{"compound": "Al(CH3)Cl2* dissociation into AlCl2* and CH3* on Mo(111)", "method": "harmonic transition-state theory on rev-vdW-DF2", "remark": "this method missed its lab check on barriers", "lg(k_fwd/s⁻¹) at 200 °C": 6.9, "lg(k_fwd/s⁻¹) at 300 °C": 7.8, "lg(k_fwd/s⁻¹) at 400 °C": 8.5, "log10 of the reverse reaction rate per site in s⁻¹ at unit coverages and 300 °C": 8.4, "common logarithm of the reaction probability per molecule striking the surface from the gas at 300 °C": 0.0}
{"compound": "splitting of surface-bound AlCl into adsorbed aluminum and chlorine atoms on Ru(0001)", "method": "harmonic transition-state theory on rev-vdW-DF2", "remark": "this method missed its lab check on barriers", "lg(k_fwd/s⁻¹) at 200 °C": 6.2, "lg(k_fwd/s⁻¹) at 300 °C": 7.3, "lg(k_fwd/s⁻¹) at 400 °C": 8.0, "log10 of the reverse reaction rate per site in s⁻¹ at unit coverages and 300 °C": 9.0, "common logarithm of the reaction probability per molecule striking the surface from the gas at 300 °C": 0.0}